Calculations on a short-circuited thin-film capacitor of (001)-oriented P4mm PbTiO$_3$ contacted by the SrO planes of two SrRuO$_3$(001) electrodes (17 cation planes thick, ending in TiO2, cubic perovskite SrRuO3 strained to fit the film, abrupt single-domain model, with Zr in place of all the outermost cations at its top interface, polarized away from the top interface, at the interface that the polarization points away from) with r2SCAN+rVV10 (remark: not checked against measurements) yield a N$_{contacts}$/A for Zr(film)–O(electrode) of 6.6 per nm², a minimum distance between Zr in the film and O in the electrode of 2.49 Å, an average contact length d$_{avg}$ from zirconium in the film to oxygen in the electrode of 2.49 Å, a N$_{contacts}$/A for O(film)–Sr(electrode) of 26.6 per nm², a minimum distance between O in the film and Sr in the electrode of 2.59 Å and an average contact length d$_{avg}$ from oxygen in the film to strontium in the electrode of 2.59 Å.
Calculations on Si on Hf's site in HfZrO4 (Pc) (polar orthorhombic phase, Hf and Zr in alternate (001) planes, charge +1, spin 1/2, about C1 symmetry, nucleus: O with 2 Hf at 2.08 to 2.16 Å, 1 Zr at 2.21 Å and 1 O at 2.31 Å, 2.31 Å from the atom with the most spin) with DD-PBE0 on HSE06 geometries yield an isotropic part of the ¹⁷O hyperfine tensor of -46.1 MHz, a uniaxial hyperfine constant b of the oxygen-17 nucleus (A∥ = a + 2b) of -44.9 MHz, a ¹⁷O quadrupolar coupling constant C$_Q$ of -3.12 MHz and a Voronoi spin population of the atom of 0.271 electrons.
With ωB97M-V//ωB97X-D3(BJ), we obtain for gaseous TaCl4(NCMe) (name: (acetonitrile)tetrachlorotantalum) (remark: not checked against measurements) an adiabatic ionization potential of 6.56 eV.
With rev-vdW-DF2, we obtain for the band of the symmetric B-Cl stretch of Cl bonded to B (mixed with the motion of the slab's own bonds; Si-B stretch of B bonded to two Cl and Si; one mode per cell) at the reacting site after the step BCl3(g) → BCl2* + Cl* (at the two atoms of one dimer (bare Si and bare Si)) on (001) face of silicon (2×1 structure, rest of the surface covered with H) (2.4 nm² per periodic cell) (remark: not checked against measurements; the product may have lower forms) an IR band intensity per simulation cell (electric field along the surface normal) of 1.2 km/mol.
With detailed balance with unit sticking on optB88-vdW//rev-vdW-DF2, we obtain for MoCp(CO)2(NO) adsorbed on Mo(110) (remark: the same calculation in rev-vdW-DF2 missed its lab check on binding energies; some starts fell apart, so it may be short-lived) a log10 of the desorption rate constant in s⁻¹ at 200 °C of -42.8, a log10 of the desorption rate constant in s⁻¹ at 300 °C of -31.7 and a log10 of the desorption rate constant in s⁻¹ at 400 °C of -23.9.
Calculations on the reaction NiCp(NO)* → Ni(NO)* + (Cp)* on Ni-terminated δ-Ni2Si(100) (axes b < a < c) with rev-vdW-DF2 yield a transition-state Ni–C bond length for the bond being broken of 4.03 Å, a ν$_{imag}$ of the transition state (magnitude, slab frozen) of 5 1/cm, a net Bader charge on the adsorbate in the activated complex of -0.56 e and a ZPE correction to the forward barrier of -0.01 eV.
Calculations on a gas-phase ligand-exchange intermediate (reactants In(CH$_3$)$_3$ + Al(C$_2$H$_5$)$_3$, products In(C$_2$H$_5$)(CH$_3$)$_2$ + Al(C$_2$H$_5$)$_2$(CH$_3$)) (2S+1 = 1, both reactant-side and product-side bonds present) with ωB97X-D3(BJ) yield a separation of the aluminum and carbon atoms between which the reaction forms a bond of 2.12 Å and a MBO of the Al–C bond that forms in the reaction of 0.70.
Calculations on an O atom (bonded to 2 In and 2 Zn; 3.89 Å from the defect) at an O vacancy holding two H (charge +2; as one H on metal and a hydroxyl; the missing O was bonded to 4 In; nearest metals In at 2.0 Å, In at 2.3 Å, In at 2.4 Å, In at 2.7 Å and In at 3.6 Å) in amorphous indium gallium zinc oxide with an atomic ratio of In:Ga:Zn = 2:1:1 with r2SCAN (remark: not checked against measurements; a learned potential made the glass; without the cell's charged background, about 0.2 eV higher per unit of positive charge; with the core hole its sign may differ) yield an initial-state O 1s core-level binding energy shift relative to the O average in the defect-free film of 0.43 eV and an O 1s binding energy shift without final-state effects, relative to the same atom in the absence of the defect of 0.20 eV.
Calculations on a Ge dangling bond (backed by three Ge) with added F near the interface of nitrided GeO2 on Ge(001) (0.9 angstroms inside the germanium from interface 1) with HSE06 (remark: one site in one model; the site was built around H, so may be tight; a lower structure may be missing; not checked against measurements) yield a binding energy (positive = bound) relative to interstitial F located 7.0 Å into the Ge, with the Fermi level at the Ge valence band maximum of 1.69 eV, a binding energy relative to interstitial F at a depth of 7.0 Å in the Ge (positive if bound) with the Fermi level at Ge midgap of 1.36 eV and an E$_b$ (relative to F_i at 7.0 Å depth in Ge, E$_F$ = E$_C$ of Ge, positive if bound) of 0.70 eV.
With r2SCAN, we obtain for missing oxygen atom in amorphous In-Ga-Zn oxide with In, Ga and Zn in the atomic ratio 1:1:2 (E$_F$ at the CBM, referenced to ½O$_2$) (remark: a learned potential made the glass; not checked against measurements) an inter-sample standard deviation of the lowest formation energy plus the long-range migration barrier, charge state +2 of 0.21 eV.
Calculations on an extra Mo atom in amorphous Ni50Zr50 (relaxed from the largest voids, mean over sites) with r2SCAN (remark: this method missed its lab check; a learned potential made the glass; single hops understate the barrier to diffusion) yield an E$_m$ of the easiest single hop of 0.93 eV.
Calculations on the reaction Zn(C2H5)2(g) → ZnC2H5* + C2H5* (dissociative adsorption; ZnC2H5 goes to the N atom and C2H5 to the Ga atom) at two top atoms that surface each other across a trough (bare Ga and bare N) on clean GaN (10-10) facet (in-plane supercell area 1.32 nm²) with r2SCAN+rVV10 yield an interatomic distance of the newly created Zn-N bond in the reaction product of 1.90 Å and an interatomic distance of the newly created C-Ga bond in the reaction product of 1.99 Å.